Relaxed structures from a DFT study of an adlayer of Cp on Ir(100)

They can include metastable forms and reference structures, such as a clean host or a free molecule. Learned potentials proposed many of the starting structures, and made any amorphous part.

A slab (C20H20Ir125), relaxed in rev-vdW-DF2 with the first 75 atoms held:
165
Lattice="13.643 0 0 0 13.643 0 0 0 27.5" pbc="T T F"
Ir 0 0 6
Ir 2.729 0 6
Ir 5.457 0 6
Ir 8.186 0 6
Ir 10.914 0 6
Ir 0 2.729 6
Ir 2.729 2.729 6
Ir 5.457 2.729 6
Ir 8.186 2.729 6
Ir 10.914 2.729 6
Ir 0 5.457 6
Ir 2.729 5.457 6
Ir 5.457 5.457 6
Ir 8.186 5.457 6
Ir 10.914 5.457 6
Ir 0 8.186 6
Ir 2.729 8.186 6
Ir 5.457 8.186 6
Ir 8.186 8.186 6
Ir 10.914 8.186 6
Ir 0 10.914 6
Ir 2.729 10.914 6
Ir 5.457 10.914 6
Ir 8.186 10.914 6
Ir 10.914 10.914 6
Ir 1.364 1.364 7.929
Ir 4.093 1.364 7.929
Ir 6.822 1.364 7.929
Ir 9.55 1.364 7.929
Ir 12.279 1.364 7.929
Ir 1.364 4.093 7.929
Ir 4.093 4.093 7.929
Ir 6.822 4.093 7.929
Ir 9.55 4.093 7.929
Ir 12.279 4.093 7.929
Ir 1.364 6.822 7.929
Ir 4.093 6.822 7.929
Ir 6.822 6.822 7.929
Ir 9.55 6.822 7.929
Ir 12.279 6.822 7.929
Ir 1.364 9.55 7.929
Ir 4.093 9.55 7.929
Ir 6.822 9.55 7.929
Ir 9.55 9.55 7.929
Ir 12.279 9.55 7.929
Ir 1.364 12.279 7.929
Ir 4.093 12.279 7.929
Ir 6.822 12.279 7.929
Ir 9.55 12.279 7.929
Ir 12.279 12.279 7.929
Ir 0 0 9.859
Ir 2.729 0 9.859
Ir 5.457 0 9.859
Ir 8.186 0 9.859
Ir 10.914 0 9.859
Ir 0 2.729 9.859
Ir 2.729 2.729 9.859
Ir 5.457 2.729 9.859
Ir 8.186 2.729 9.859
Ir 10.914 2.729 9.859
Ir 0 5.457 9.859
Ir 2.729 5.457 9.859
Ir 5.457 5.457 9.859
Ir 8.186 5.457 9.859
Ir 10.914 5.457 9.859
Ir 0 8.186 9.859
Ir 2.729 8.186 9.859
Ir 5.457 8.186 9.859
Ir 8.186 8.186 9.859
Ir 10.914 8.186 9.859
Ir 0 10.914 9.859
Ir 2.729 10.914 9.859
Ir 5.457 10.914 9.859
Ir 8.186 10.914 9.859
Ir 10.914 10.914 9.859
Ir 1.354 1.361 11.79
Ir 4.091 1.365 11.814
Ir 6.828 1.356 11.805
Ir 9.55 1.361 11.801
Ir 12.281 1.359 11.816
Ir 1.356 4.094 11.812
Ir 4.09 4.088 11.814
Ir 6.826 4.093 11.79
Ir 9.538 4.092 11.821
Ir 12.274 4.094 11.814
Ir 1.365 6.831 11.81
Ir 4.098 6.822 11.81
Ir 6.82 6.813 11.823
Ir 9.542 6.794 11.836
Ir 12.267 6.831 11.794
Ir 9.571 9.529 11.817
Ir 1.366 9.555 11.81
Ir 4.102 9.56 11.786
Ir 6.825 9.552 11.817
Ir 12.274 9.551 11.816
Ir 1.373 12.291 11.819
Ir 4.089 12.273 11.824
Ir 6.806 12.258 11.818
Ir 9.55 12.274 11.792
Ir 12.295 12.297 11.816
Ir 5.475 0.012 13.622
Ir 10.883 0.001 13.622
Ir 10.909 2.711 13.624
Ir 2.723 5.46 13.626
Ir 8.183 8.205 13.623
Ir 8.22 10.912 13.623
Ir 10.918 10.945 13.623
Ir 13.632 10.911 13.62
Ir 8.187 13.62 13.622
Ir 2.746 0.033 13.664
Ir 0.004 2.731 13.656
Ir 2.694 2.72 13.667
Ir 5.484 2.734 13.661
Ir 8.177 2.707 13.663
Ir 5.433 5.428 13.659
Ir 10.948 5.431 13.669
Ir 13.64 5.496 13.663
Ir 0.001 8.186 13.651
Ir 2.763 8.199 13.663
Ir 5.451 8.191 13.653
Ir 2.711 10.888 13.663
Ir 5.492 10.946 13.749
Ir 13.612 13.614 13.748
Ir 8.193 5.483 13.754
Ir 10.886 8.218 13.753
C 2.068 2.12 15.64
C 6.076 3.328 15.639
C 13.057 6.131 15.634
C 3.383 8.803 15.635
C 2.312 0.633 15.671
C 0.574 2.318 15.675
C 7.568 3.131 15.675
C 5.827 4.814 15.67
C 11.577 5.857 15.672
C 13.225 7.629 15.668
C 4.877 8.607 15.669
C 3.137 10.291 15.671
C 13.604 0.979 15.789
C 8.177 4.472 15.783
C 7.148 5.47 15.779
C 10.898 7.166 15.784
C 11.872 8.215 15.788
C 5.489 9.948 15.787
C 4.46 10.943 15.781
C 0.988 13.625 15.781
H 12.603 0.826 16.19
H 9.168 4.619 16.208
H 7.268 6.475 16.182
H 9.888 7.273 16.18
H 11.701 9.209 16.203
H 6.488 10.102 16.194
H 4.587 11.95 16.178
H 0.86 12.619 16.181
H 3.134 0.266 16.299
H 7.971 2.316 16.286
H 2.665 2.74 16.323
H 5.476 2.703 16.315
H 0.172 3.131 16.291
H 11.238 5.023 16.299
H 4.995 5.185 16.28
H 0.048 5.552 16.32
H 5.271 7.797 16.295
H 0.386 8.045 16.288
H 2.792 8.183 16.323
H 2.315 10.658 16.299

A slab (C20H20Ir125), relaxed in rev-vdW-DF2 with the first 75 atoms held:
165
Lattice="13.643 0 0 0 13.643 0 0 0 27.5" pbc="T T F"
Ir 0 0 6
Ir 2.729 0 6
Ir 5.457 0 6
Ir 8.186 0 6
Ir 10.914 0 6
Ir 0 2.729 6
Ir 2.729 2.729 6
Ir 5.457 2.729 6
Ir 8.186 2.729 6
Ir 10.914 2.729 6
Ir 0 5.457 6
Ir 2.729 5.457 6
Ir 5.457 5.457 6
Ir 8.186 5.457 6
Ir 10.914 5.457 6
Ir 0 8.186 6
Ir 2.729 8.186 6
Ir 5.457 8.186 6
Ir 8.186 8.186 6
Ir 10.914 8.186 6
Ir 0 10.914 6
Ir 2.729 10.914 6
Ir 5.457 10.914 6
Ir 8.186 10.914 6
Ir 10.914 10.914 6
Ir 1.364 1.364 7.929
Ir 4.093 1.364 7.929
Ir 6.822 1.364 7.929
Ir 9.55 1.364 7.929
Ir 12.279 1.364 7.929
Ir 1.364 4.093 7.929
Ir 4.093 4.093 7.929
Ir 6.822 4.093 7.929
Ir 9.55 4.093 7.929
Ir 12.279 4.093 7.929
Ir 1.364 6.822 7.929
Ir 4.093 6.822 7.929
Ir 6.822 6.822 7.929
Ir 9.55 6.822 7.929
Ir 12.279 6.822 7.929
Ir 1.364 9.55 7.929
Ir 4.093 9.55 7.929
Ir 6.822 9.55 7.929
Ir 9.55 9.55 7.929
Ir 12.279 9.55 7.929
Ir 1.364 12.279 7.929
Ir 4.093 12.279 7.929
Ir 6.822 12.279 7.929
Ir 9.55 12.279 7.929
Ir 12.279 12.279 7.929
Ir 0 0 9.859
Ir 2.729 0 9.859
Ir 5.457 0 9.859
Ir 8.186 0 9.859
Ir 10.914 0 9.859
Ir 0 2.729 9.859
Ir 2.729 2.729 9.859
Ir 5.457 2.729 9.859
Ir 8.186 2.729 9.859
Ir 10.914 2.729 9.859
Ir 0 5.457 9.859
Ir 2.729 5.457 9.859
Ir 5.457 5.457 9.859
Ir 8.186 5.457 9.859
Ir 10.914 5.457 9.859
Ir 0 8.186 9.859
Ir 2.729 8.186 9.859
Ir 5.457 8.186 9.859
Ir 8.186 8.186 9.859
Ir 10.914 8.186 9.859
Ir 0 10.914 9.859
Ir 2.729 10.914 9.859
Ir 5.457 10.914 9.859
Ir 8.186 10.914 9.859
Ir 10.914 10.914 9.859
Ir 1.35 1.354 11.79
Ir 4.091 1.364 11.817
Ir 6.827 1.379 11.789
Ir 9.547 1.365 11.811
Ir 12.282 1.363 11.813
Ir 1.361 4.092 11.815
Ir 4.086 4.099 11.838
Ir 6.795 4.11 11.841
Ir 9.524 4.079 11.814
Ir 12.272 4.096 11.8
Ir 1.365 6.815 11.804
Ir 4.097 6.817 11.79
Ir 6.817 6.828 11.829
Ir 9.555 6.819 11.804
Ir 12.28 6.821 11.804
Ir 1.365 9.549 11.8
Ir 4.097 9.549 11.799
Ir 6.826 9.549 11.813
Ir 9.565 9.56 11.79
Ir 12.275 9.552 11.819
Ir 1.362 12.281 11.817
Ir 4.091 12.281 11.813
Ir 6.827 12.279 11.808
Ir 9.555 12.27 11.822
Ir 12.284 12.273 11.838
Ir 8.182 0.003 13.65
Ir 10.908 0.024 13.621
Ir 10.92 2.734 13.62
Ir 10.914 5.436 13.622
Ir 8.212 5.472 13.627
Ir 13.621 5.472 13.622
Ir 0.008 8.18 13.625
Ir 0.035 10.88 13.626
Ir 2.735 10.906 13.626
Ir 5.44 10.919 13.621
Ir 2.728 0.006 13.657
Ir 5.494 0.004 13.661
Ir 0.003 2.746 13.66
Ir 2.691 2.695 13.661
Ir 5.45 2.696 13.664
Ir 2.705 5.484 13.667
Ir 2.738 8.178 13.66
Ir 5.434 8.209 13.659
Ir 8.226 8.201 13.664
Ir 10.91 8.167 13.657
Ir 8.171 10.887 13.659
Ir 13.609 13.604 13.75
Ir 8.214 2.762 13.751
Ir 5.485 5.454 13.759
Ir 10.954 10.95 13.754
C 6.125 0.594 15.633
C 2.091 2.093 15.638
C 3.337 7.595 15.643
C 8.839 8.806 15.639
C 7.621 0.411 15.667
C 2.313 0.603 15.674
C 5.867 2.077 15.67
C 0.6 2.314 15.671
C 3.116 6.107 15.675
C 4.825 7.819 15.672
C 10.33 8.596 15.674
C 8.605 10.295 15.67
C 13.613 0.983 15.785
C 8.22 1.758 15.789
C 7.183 2.743 15.788
C 4.449 5.474 15.777
C 5.463 6.489 15.778
C 10.952 9.931 15.787
C 9.933 10.937 15.783
C 0.982 13.615 15.789
H 12.607 0.847 16.182
H 9.218 1.922 16.195
H 7.299 3.75 16.189
H 4.582 4.481 16.203
H 6.463 6.357 16.194
H 11.955 10.071 16.19
H 10.066 11.941 16.187
H 0.85 12.609 16.188
H 3.131 0.209 16.288
H 5.042 2.427 16.304
H 2.692 2.702 16.329
H 0.21 3.137 16.282
H 2.295 5.72 16.29
H 10.727 7.773 16.279
H 2.722 8.21 16.312
H 8.238 8.192 16.325
H 5.213 8.646 16.28
H 7.779 10.671 16.288
H 8.024 13.247 16.292
H 5.538 13.608 16.317

A slab (C25H25Ir125), relaxed in rev-vdW-DF2 with the first 75 atoms held:
175
Lattice="13.643 0 0 0 13.643 0 0 0 27.5" pbc="T T F"
Ir 0 0 6
Ir 2.729 0 6
Ir 5.457 0 6
Ir 8.186 0 6
Ir 10.914 0 6
Ir 0 2.729 6
Ir 2.729 2.729 6
Ir 5.457 2.729 6
Ir 8.186 2.729 6
Ir 10.914 2.729 6
Ir 0 5.457 6
Ir 2.729 5.457 6
Ir 5.457 5.457 6
Ir 8.186 5.457 6
Ir 10.914 5.457 6
Ir 0 8.186 6
Ir 2.729 8.186 6
Ir 5.457 8.186 6
Ir 8.186 8.186 6
Ir 10.914 8.186 6
Ir 0 10.914 6
Ir 2.729 10.914 6
Ir 5.457 10.914 6
Ir 8.186 10.914 6
Ir 10.914 10.914 6
Ir 1.364 1.364 7.929
Ir 4.093 1.364 7.929
Ir 6.822 1.364 7.929
Ir 9.55 1.364 7.929
Ir 12.279 1.364 7.929
Ir 1.364 4.093 7.929
Ir 4.093 4.093 7.929
Ir 6.822 4.093 7.929
Ir 9.55 4.093 7.929
Ir 12.279 4.093 7.929
Ir 1.364 6.822 7.929
Ir 4.093 6.822 7.929
Ir 6.822 6.822 7.929
Ir 9.55 6.822 7.929
Ir 12.279 6.822 7.929
Ir 1.364 9.55 7.929
Ir 4.093 9.55 7.929
Ir 6.822 9.55 7.929
Ir 9.55 9.55 7.929
Ir 12.279 9.55 7.929
Ir 1.364 12.279 7.929
Ir 4.093 12.279 7.929
Ir 6.822 12.279 7.929
Ir 9.55 12.279 7.929
Ir 12.279 12.279 7.929
Ir 0 0 9.859
Ir 2.729 0 9.859
Ir 5.457 0 9.859
Ir 8.186 0 9.859
Ir 10.914 0 9.859
Ir 0 2.729 9.859
Ir 2.729 2.729 9.859
Ir 5.457 2.729 9.859
Ir 8.186 2.729 9.859
Ir 10.914 2.729 9.859
Ir 0 5.457 9.859
Ir 2.729 5.457 9.859
Ir 5.457 5.457 9.859
Ir 8.186 5.457 9.859
Ir 10.914 5.457 9.859
Ir 0 8.186 9.859
Ir 2.729 8.186 9.859
Ir 5.457 8.186 9.859
Ir 8.186 8.186 9.859
Ir 10.914 8.186 9.859
Ir 0 10.914 9.859
Ir 2.729 10.914 9.859
Ir 5.457 10.914 9.859
Ir 8.186 10.914 9.859
Ir 10.914 10.914 9.859
Ir 4.077 1.34 11.819
Ir 1.357 1.358 11.818
Ir 6.824 1.373 11.788
Ir 9.545 1.366 11.819
Ir 12.282 1.364 11.806
Ir 1.359 4.095 11.819
Ir 4.096 4.093 11.805
Ir 6.815 4.087 11.817
Ir 9.535 4.068 11.819
Ir 12.281 4.102 11.788
Ir 1.349 6.797 11.819
Ir 4.095 6.831 11.788
Ir 6.816 6.824 11.818
Ir 9.554 6.821 11.805
Ir 12.272 6.815 11.818
Ir 4.086 9.544 11.818
Ir 6.806 9.526 11.819
Ir 1.368 9.55 11.805
Ir 9.552 9.559 11.788
Ir 12.274 9.552 11.818
Ir 1.366 12.288 11.788
Ir 4.088 12.281 11.818
Ir 6.825 12.279 11.806
Ir 9.543 12.272 11.818
Ir 12.263 12.254 11.819
Ir 10.92 0.009 13.62
Ir 2.734 2.738 13.62
Ir 8.191 5.467 13.62
Ir 0.005 8.196 13.62
Ir 5.462 10.924 13.62
Ir 2.745 0.032 13.749
Ir 5.497 0.006 13.666
Ir 8.182 0.004 13.652
Ir 5.436 2.702 13.656
Ir 10.955 2.734 13.666
Ir 13.64 2.733 13.652
Ir 8.202 2.761 13.749
Ir 10.892 5.43 13.657
Ir 0.016 5.489 13.749
Ir 2.769 5.462 13.666
Ir 5.455 5.462 13.651
Ir 2.705 8.159 13.658
Ir 5.474 8.217 13.749
Ir 8.226 8.19 13.665
Ir 10.912 8.191 13.651
Ir 0.04 10.919 13.665
Ir 2.725 10.919 13.652
Ir 8.162 10.887 13.658
Ir 10.931 10.945 13.749
Ir 13.62 13.616 13.657
C 6.103 0.623 15.633
C 11.564 3.348 15.633
C 3.381 6.071 15.633
C 8.838 8.798 15.633
C 0.649 11.531 15.633
C 7.596 0.419 15.665
C 5.861 2.112 15.665
C 13.058 3.154 15.664
C 11.311 4.835 15.666
C 4.877 5.888 15.663
C 3.118 7.557 15.667
C 10.333 8.616 15.663
C 8.574 10.283 15.667
C 2.143 11.339 15.664
C 0.394 13.017 15.666
C 1.714 0.033 15.777
C 8.21 1.758 15.78
C 7.187 2.759 15.776
C 0.02 4.498 15.78
C 12.632 5.491 15.777
C 5.472 7.237 15.779
C 4.434 8.222 15.777
C 10.928 9.965 15.779
C 9.889 10.949 15.777
C 2.746 12.684 15.78
H 1.836 1.041 16.173
H 9.205 1.899 16.197
H 7.317 3.765 16.178
H 1.012 4.646 16.201
H 12.755 6.499 16.173
H 6.461 7.392 16.205
H 4.55 9.232 16.169
H 11.917 10.121 16.206
H 10.005 11.96 16.169
H 3.738 12.834 16.203
H 5.525 0.017 16.344
H 13.454 2.349 16.296
H 5.038 2.484 16.288
H 10.991 2.737 16.344
H 5.278 5.087 16.296
H 10.484 5.202 16.286
H 2.813 5.455 16.343
H 10.735 7.814 16.296
H 2.287 7.918 16.285
H 8.27 8.181 16.343
H 2.54 10.535 16.295
H 7.742 10.644 16.285
H 0.077 10.918 16.343
H 7.985 13.253 16.294
H 13.209 13.383 16.286

A slab (C25H25Ir125), relaxed in rev-vdW-DF2 with the first 75 atoms held:
175
Lattice="13.643 0 0 0 13.643 0 0 0 27.5" pbc="T T F"
Ir 0 0 6
Ir 2.729 0 6
Ir 5.457 0 6
Ir 8.186 0 6
Ir 10.914 0 6
Ir 0 2.729 6
Ir 2.729 2.729 6
Ir 5.457 2.729 6
Ir 8.186 2.729 6
Ir 10.914 2.729 6
Ir 0 5.457 6
Ir 2.729 5.457 6
Ir 5.457 5.457 6
Ir 8.186 5.457 6
Ir 10.914 5.457 6
Ir 0 8.186 6
Ir 2.729 8.186 6
Ir 5.457 8.186 6
Ir 8.186 8.186 6
Ir 10.914 8.186 6
Ir 0 10.914 6
Ir 2.729 10.914 6
Ir 5.457 10.914 6
Ir 8.186 10.914 6
Ir 10.914 10.914 6
Ir 1.364 1.364 7.929
Ir 4.093 1.364 7.929
Ir 6.822 1.364 7.929
Ir 9.55 1.364 7.929
Ir 12.279 1.364 7.929
Ir 1.364 4.093 7.929
Ir 4.093 4.093 7.929
Ir 6.822 4.093 7.929
Ir 9.55 4.093 7.929
Ir 12.279 4.093 7.929
Ir 1.364 6.822 7.929
Ir 4.093 6.822 7.929
Ir 6.822 6.822 7.929
Ir 9.55 6.822 7.929
Ir 12.279 6.822 7.929
Ir 1.364 9.55 7.929
Ir 4.093 9.55 7.929
Ir 6.822 9.55 7.929
Ir 9.55 9.55 7.929
Ir 12.279 9.55 7.929
Ir 1.364 12.279 7.929
Ir 4.093 12.279 7.929
Ir 6.822 12.279 7.929
Ir 9.55 12.279 7.929
Ir 12.279 12.279 7.929
Ir 0 0 9.859
Ir 2.729 0 9.859
Ir 5.457 0 9.859
Ir 8.186 0 9.859
Ir 10.914 0 9.859
Ir 0 2.729 9.859
Ir 2.729 2.729 9.859
Ir 5.457 2.729 9.859
Ir 8.186 2.729 9.859
Ir 10.914 2.729 9.859
Ir 0 5.457 9.859
Ir 2.729 5.457 9.859
Ir 5.457 5.457 9.859
Ir 8.186 5.457 9.859
Ir 10.914 5.457 9.859
Ir 0 8.186 9.859
Ir 2.729 8.186 9.859
Ir 5.457 8.186 9.859
Ir 8.186 8.186 9.859
Ir 10.914 8.186 9.859
Ir 0 10.914 9.859
Ir 2.729 10.914 9.859
Ir 5.457 10.914 9.859
Ir 8.186 10.914 9.859
Ir 10.914 10.914 9.859
Ir 1.392 1.348 11.834
Ir 4.091 1.358 11.817
Ir 6.822 1.36 11.804
Ir 9.559 1.361 11.788
Ir 12.295 1.39 11.835
Ir 1.363 4.085 11.787
Ir 4.094 4.094 11.811
Ir 6.832 4.098 11.805
Ir 9.552 4.093 11.81
Ir 12.289 4.088 11.813
Ir 1.359 6.819 11.802
Ir 4.098 6.814 11.805
Ir 6.828 6.827 11.791
Ir 9.541 6.828 11.818
Ir 12.281 6.823 11.804
Ir 6.809 9.541 11.817
Ir 9.532 9.531 11.826
Ir 1.357 9.553 11.813
Ir 4.094 9.552 11.808
Ir 12.277 9.559 11.788
Ir 1.347 12.252 11.833
Ir 4.081 12.284 11.784
Ir 6.819 12.282 11.803
Ir 9.552 12.282 11.814
Ir 12.251 12.295 11.834
Ir 0 0 13.62
Ir 5.468 2.734 13.621
Ir 10.917 5.463 13.621
Ir 0 8.191 13.648
Ir 2.729 8.176 13.615
Ir 8.176 10.922 13.618
Ir 8.189 0.004 13.652
Ir 8.187 2.698 13.659
Ir 2.762 2.763 13.663
Ir 10.883 2.761 13.664
Ir 0.006 5.455 13.652
Ir 2.699 5.456 13.659
Ir 5.486 5.463 13.661
Ir 8.179 5.456 13.659
Ir 5.431 8.158 13.661
Ir 8.195 8.216 13.749
Ir 10.955 8.184 13.665
Ir 2.761 10.883 13.662
Ir 10.883 10.881 13.664
Ir 5.453 10.95 13.658
Ir 5.455 13.637 13.652
Ir 2.705 0.004 13.753
Ir 13.642 2.705 13.752
Ir 0.004 10.94 13.752
Ir 10.938 13.639 13.752
C 8.765 2.087 15.633
C 2.086 4.879 15.634
C 6.079 6.054 15.64
C 11.585 8.77 15.633
C 4.878 11.558 15.633
C 8.625 0.585 15.661
C 10.239 2.388 15.671
C 2.381 3.405 15.669
C 0.585 5.026 15.664
C 7.574 5.869 15.672
C 5.821 7.538 15.671
C 13.087 8.636 15.659
C 11.275 10.243 15.669
C 3.404 11.258 15.668
C 5.019 13.06 15.663
C 9.992 0.024 15.775
C 10.944 1.096 15.777
C 1.086 2.705 15.778
C 0.019 3.662 15.777
C 8.174 7.216 15.779
C 7.136 8.204 15.775
C 13.64 10.006 15.775
C 12.565 10.953 15.778
C 2.7 12.55 15.778
C 3.652 13.621 15.776
H 3.473 0.95 16.232
H 11.96 1.013 16.163
H 0.999 1.69 16.168
H 12.687 3.485 16.227
H 9.163 7.37 16.205
H 7.251 9.213 16.168
H 0.969 10.191 16.23
H 12.642 11.97 16.164
H 1.684 12.633 16.165
H 10.172 12.694 16.229
H 7.845 0.157 16.301
H 8.119 2.651 16.32
H 3.229 3.071 16.28
H 10.57 3.236 16.282
H 7.983 5.065 16.296
H 5.487 5.426 16.32
H 2.658 5.522 16.317
H 0.159 5.809 16.302
H 4.987 7.907 16.281
H 13.519 7.859 16.3
H 11.039 8.13 16.34
H 3.074 10.408 16.278
H 10.427 10.568 16.284
H 5.518 10.992 16.326
H 5.8 13.489 16.302

A slab (C25H25Ir125), relaxed in rev-vdW-DF2 with the first 75 atoms held:
175
Lattice="13.643 0 0 0 13.643 0 0 0 27.5" pbc="T T F"
Ir 0 0 6
Ir 2.729 0 6
Ir 5.457 0 6
Ir 8.186 0 6
Ir 10.914 0 6
Ir 0 2.729 6
Ir 2.729 2.729 6
Ir 5.457 2.729 6
Ir 8.186 2.729 6
Ir 10.914 2.729 6
Ir 0 5.457 6
Ir 2.729 5.457 6
Ir 5.457 5.457 6
Ir 8.186 5.457 6
Ir 10.914 5.457 6
Ir 0 8.186 6
Ir 2.729 8.186 6
Ir 5.457 8.186 6
Ir 8.186 8.186 6
Ir 10.914 8.186 6
Ir 0 10.914 6
Ir 2.729 10.914 6
Ir 5.457 10.914 6
Ir 8.186 10.914 6
Ir 10.914 10.914 6
Ir 1.364 1.364 7.929
Ir 4.093 1.364 7.929
Ir 6.822 1.364 7.929
Ir 9.55 1.364 7.929
Ir 12.279 1.364 7.929
Ir 1.364 4.093 7.929
Ir 4.093 4.093 7.929
Ir 6.822 4.093 7.929
Ir 9.55 4.093 7.929
Ir 12.279 4.093 7.929
Ir 1.364 6.822 7.929
Ir 4.093 6.822 7.929
Ir 6.822 6.822 7.929
Ir 9.55 6.822 7.929
Ir 12.279 6.822 7.929
Ir 1.364 9.55 7.929
Ir 4.093 9.55 7.929
Ir 6.822 9.55 7.929
Ir 9.55 9.55 7.929
Ir 12.279 9.55 7.929
Ir 1.364 12.279 7.929
Ir 4.093 12.279 7.929
Ir 6.822 12.279 7.929
Ir 9.55 12.279 7.929
Ir 12.279 12.279 7.929
Ir 0 0 9.859
Ir 2.729 0 9.859
Ir 5.457 0 9.859
Ir 8.186 0 9.859
Ir 10.914 0 9.859
Ir 0 2.729 9.859
Ir 2.729 2.729 9.859
Ir 5.457 2.729 9.859
Ir 8.186 2.729 9.859
Ir 10.914 2.729 9.859
Ir 0 5.457 9.859
Ir 2.729 5.457 9.859
Ir 5.457 5.457 9.859
Ir 8.186 5.457 9.859
Ir 10.914 5.457 9.859
Ir 0 8.186 9.859
Ir 2.729 8.186 9.859
Ir 5.457 8.186 9.859
Ir 8.186 8.186 9.859
Ir 10.914 8.186 9.859
Ir 0 10.914 9.859
Ir 2.729 10.914 9.859
Ir 5.457 10.914 9.859
Ir 8.186 10.914 9.859
Ir 10.914 10.914 9.859
Ir 4.084 1.338 11.832
Ir 1.359 1.359 11.819
Ir 6.811 1.374 11.788
Ir 9.549 1.371 11.804
Ir 12.285 1.364 11.805
Ir 1.363 4.094 11.821
Ir 4.118 4.073 11.827
Ir 6.82 4.086 11.823
Ir 9.551 4.089 11.804
Ir 12.285 4.102 11.788
Ir 1.35 6.795 11.819
Ir 4.097 6.824 11.791
Ir 6.815 6.821 11.82
Ir 9.556 6.827 11.803
Ir 12.274 6.815 11.818
Ir 4.086 9.542 11.815
Ir 6.808 9.525 11.817
Ir 1.367 9.55 11.804
Ir 9.551 9.56 11.788
Ir 12.273 9.554 11.817
Ir 1.362 12.286 11.784
Ir 4.085 12.279 11.813
Ir 6.824 12.277 11.803
Ir 9.541 12.272 11.818
Ir 12.259 12.257 11.823
Ir 8.184 0.029 13.65
Ir 10.911 0.015 13.618
Ir 2.728 2.737 13.625
Ir 8.194 5.464 13.624
Ir 0.004 8.196 13.619
Ir 2.702 8.162 13.649
Ir 2.723 10.922 13.649
Ir 5.461 10.922 13.614
Ir 8.201 2.72 13.659
Ir 10.945 2.736 13.658
Ir 13.636 2.731 13.656
Ir 10.891 5.433 13.658
Ir 0.015 5.488 13.749
Ir 2.768 5.465 13.668
Ir 5.458 5.471 13.666
Ir 5.472 8.223 13.747
Ir 8.226 8.19 13.665
Ir 10.912 8.193 13.652
Ir 0.04 10.919 13.666
Ir 8.162 10.888 13.659
Ir 10.929 10.947 13.749
Ir 5.496 13.616 13.661
Ir 13.619 13.616 13.657
Ir 2.74 0.029 13.752
Ir 5.428 2.731 13.751
C 7.619 0.596 15.633
C 11.532 3.341 15.633
C 3.353 6.114 15.633
C 8.837 8.794 15.635
C 0.655 11.53 15.632
C 6.125 0.395 15.661
C 7.86 2.079 15.673
C 13.024 3.133 15.667
C 11.296 4.83 15.667
C 4.849 5.934 15.665
C 3.091 7.598 15.665
C 10.334 8.619 15.664
C 8.566 10.277 15.668
C 2.152 11.357 15.661
C 0.382 13.013 15.667
C 1.692 0.044 15.78
C 5.507 1.74 15.77
C 6.545 2.73 15.775
C 0.001 4.469 15.78
C 12.624 5.474 15.775
C 5.447 7.283 15.778
C 4.405 8.265 15.771
C 10.922 9.972 15.778
C 9.877 10.951 15.775
C 2.739 12.711 15.781
H 1.798 1.057 16.17
H 4.521 1.895 16.209
H 6.443 3.736 16.171
H 0.996 4.607 16.197
H 12.757 6.479 16.176
H 6.429 7.438 16.219
H 4.521 9.28 16.151
H 11.909 10.134 16.208
H 9.986 11.963 16.165
H 3.723 12.873 16.218
H 13.413 2.321 16.295
H 8.687 2.465 16.28
H 10.937 2.725 16.322
H 5.231 5.152 16.331
H 10.473 5.207 16.286
H 2.785 5.5 16.346
H 10.74 7.821 16.298
H 2.257 7.966 16.276
H 8.273 8.171 16.343
H 2.556 10.559 16.297
H 7.733 10.637 16.284
H 0.092 10.909 16.343
H 5.749 13.229 16.3
H 13.19 13.37 16.282
H 8.215 13.62 16.318
